Calculated properties

Task: estimate the DFT (r2SCAN) result for Co4Ge3In (R3).
Answer: formation energy 0.1 eV atom⁻¹

Task: estimate the hybrid DFT (HSE06) result for Ge4Mg3Pb2S16Sr2Tl2 (I-42d).
Answer: formation energy -1.0 eV atom⁻¹

Q: What does r2SCANh give for F6Na2O16SiW4Zn4 (P-1)?
A: The formation energy is -2.4 eV atom⁻¹.

Q: What does DFT (r2SCAN) give for garnet Li3Nd3O12Te2?
A: The formation energy is -2.5 eV atom⁻¹.

Q: What does DFT (r2SCAN) give for GeLu3S2 (C2/c)?
A: The formation energy is -1.8 eV atom⁻¹.

Task: estimate the r2SCAN+rVV10 result for BaB3N3F2 (P-3).
Answer: formation energy -2.3 eV atom⁻¹

Task: estimate the r2SCAN+U result for CrF6Ir (R-3).
Answer: formation energy -2.3 eV atom⁻¹

Q: What does r2SCAN+U give for Ag2CoFeO4 (R-3m)?
A: The formation energy is -1.0 eV atom⁻¹.

Task: estimate the DFT (r2SCAN) result for BeS4Sc2 (Fd-3m).
Answer: formation energy -1.8 eV atom⁻¹

Task: estimate the DFT (r2SCAN) result for As2Ca2OSr2 (I4/mmm).
Answer: formation energy -2.0 eV atom⁻¹

Q: What does hybrid DFT (HSE06) give for half-Heusler PtSbSc (F-43m)?
A: The formation energy is -1.4 eV atom⁻¹.

Q: What does DFT-PBEsol give for LiO3V (R3c)?
A: The formation energy is -2.4 eV atom⁻¹.

Task: estimate the DFT (r2SCAN) result for AgDy2Rh (Fm-3m).
Answer: formation energy -0.6 eV atom⁻¹

Task: estimate the DFT (r2SCAN) result for AlGaLi4Mg2 (P-4m2).
Answer: formation energy -0.2 eV atom⁻¹

Q: What does DFT (r2SCAN) give for C5GeSi4 (I-4)?
A: The formation energy is -0.2 eV atom⁻¹.

Q: What does hybrid DFT (HSE06) give for AlIrO6Te (P42nm)?
A: The formation energy is -1.5 eV atom⁻¹.

Task: estimate the DFT (r2SCAN) result for H3Ta2 (Pn-3m).
Answer: formation energy -0.1 eV atom⁻¹

Task: estimate the DFT (r2SCAN) result for Mo4VW4 (Fmmm).
Answer: formation energy -0.1 eV atom⁻¹

Q: What does DFT (r2SCAN) give for MoSiTc (P-62m)?
A: The formation energy is -0.3 eV atom⁻¹.

Task: estimate the hybrid DFT (HSE06) result for Ti2Ta2O9 (Cmmm).
Answer: formation energy -3.1 eV atom⁻¹

Task: estimate the DFT (r2SCAN) result for PbTi2O5 (Pbam).
Answer: formation energy -2.8 eV atom⁻¹

Task: estimate the r2SCANh result for O4SbV (I41md).
Answer: formation energy -2.2 eV atom⁻¹

Task: estimate the r2SCAN+rVV10 result for Po4SrTe3 (P3121).
Answer: formation energy -0.5 eV atom⁻¹

Q: What does DFT-PBEsol give for MoTcW2 (Fm-3m)?
A: The formation energy is 0.0 eV atom⁻¹.